At the PBEsol (partly with r2SCAN force constants) + T-matrix and Boltzmann transport level, a Ge atom occupying a C lattice site (Ge_C) in 3C-silicon carbide (space group F-43m) (N_defect = 1E+20 cm-3, zero defect charge) (remark: the same calculation in r2SCAN missed its lab check) shows a mean phonon-defect scattering rate from the force-constant change alone (2 THz) of 0.084 ns⁻¹, a mean phonon-defect scattering rate from the force-constant change alone (3 THz) of 0.48 ns⁻¹, a mean phonon-defect scattering rate from the force-constant change alone (4 THz) of 1.9 ns⁻¹, a mean phonon-defect scattering rate from the force-constant change alone (6 THz) of 21 ns⁻¹, a mean phonon-defect scattering rate from the force-constant change alone (8 THz) of 140 ns⁻¹ and a mean phonon-defect scattering rate from the force-constant change alone (12 THz) of 68 ns⁻¹.